Formula; Symmetry; Case; measured; Functional; Result
Ge2BiSbTe5; Cm; -; -; GGA-PBE; "a-axis length 13.74 angstrom; b 6.156 angstrom; lattice parameter c 9.697 angstrom; crystal density 6.257 g/cm^3; mean distance to the closest neighbouring atom 2.868 angstrom; lattice parameter β (conventional cell) 133.9 degrees"
germanium diselenide; Ibam; -; GeSe2 (layered, α-GeS2 type, P21/c): density 4.39 g/cm³; PBE+D3(BJ); "a-axis length 6.058 angstrom; b 9.070 angstrom; lattice parameter c 6.137 angstrom; crystal density 4.542 g/cm^3; mean distance to the closest neighbouring atom 2.394 angstrom; mean separation ⟨d⟩ between selenium and its 2 closest neighbors 2.394 angstrom"
HgZn2Te3; P3m1; -; -; PET-OMat-S+D3(BJ) (machine-learned potential); "arithmetic mean of the Voigt and Reuss shear moduli 17.45 GPa; Hill-averaged Young's modulus 46.28 GPa; C11 69.95 GPa; C12 30.66 GPa; C13 29.01 GPa; C33 82.14 GPa"
germanium; -; -; a = 5.658 Å (diamond, 298 K), density 5.35 g/cm³ (diamond cubic, given as specific gravity); GGA-PBEsol; "a-axis length 5.689 angstrom; crystal density 5.241 g/cm^3; mean distance to the closest neighbouring atom 2.463 angstrom; mean separation ⟨d⟩ between germanium and its 4 closest neighbors 2.463 angstrom"
AlB3P4; P-43m; -; -; HSE; theoretical band gap 1.70 eV
TaWS2Se2; P3m1; Br substituting for Se (next to 3 W), 1 in 8; -; r2SCAN+rVV10; "a-axis length 3.314 angstrom; lattice parameter c 12.52 angstrom; average bond length at the dopant site (3 nearest neighbors) 2.613 angstrom; relative change in volume per atom -1.311 %"
gallium aluminum nitride (GaAlN2); P3m1; neutral V_Al, 36-atom cell; -; GGA-PBEsol; "theoretical largest energy gap near the Fermi level 2.158 eV; theoretical E_gap (HOMO-LUMO) 0.203 eV"
HfSbCl; P3m1; freestanding sheet, 2 layers; -; LDA; density of electronic states g(E) within roughly 0.2 eV on either side of the Fermi level 0.547 states/eV per atom
beryllium zinc cadmium oxide (Be10ZnCdO12); P1; -; -; GGA-PBE; formation energy per atom -2.36 eV atom⁻¹
GaInSeTe; P3m1; freestanding sheet, 2 layers; -; r²SCAN; theoretical band gap 0.88 eV
Pt2GeSi; Pm; -; -; GGA-PBEsol; density of electronic states g(E) within roughly 0.4 eV on either side of the Fermi level 0.266 states/eV per atom
aluminum nitride; -; C_N, 5.56% C; undoped AlN (2H, P63mc): band gap 6.2 eV (300 K); SCAN; theoretical largest energy gap near the Fermi level 3.501 eV